First-principles data

| crystal | system | theory | remark | Bader effective charge of the Zn being attacked [e] | Bader effective charge of the departing O atom [e] | Bader effective charge of the N atom originating from the molecule [e] | AIM charge on the hydrogen atom being transferred [e] |
|---|---|---|---|---|---|---|---|
| amorphous phase of ZnSnO3 | reaction Zn-O + NH3 → Zn-NH2 + H-O of one molecule with one Zn-O bond, at one 2.01 Å bond picked for a low transition state, with the attacked Zn bonded to 4 O, and the leaving O to 2 Sn and 1 Zn at angles of 98° and 132° to the bond, at the transition state | r2SCAN+rVV10 | a learned potential made the glass; other bonds change too; a higher saddle may lie on the way | 1.29 | -1.31 | -1.39 | 0.61 |